First-principles data

gaseous Ag(MeCp)⁻ (doublet, anion of: (methylcyclopentadienyl)silver) was studied in ωB97X-D3(BJ), where its shortest Ag–C bond length (central atom to ligand) equals 2.423 Å and its maximum Ag–C distance (central atom to ligand) equals 3.299 Å.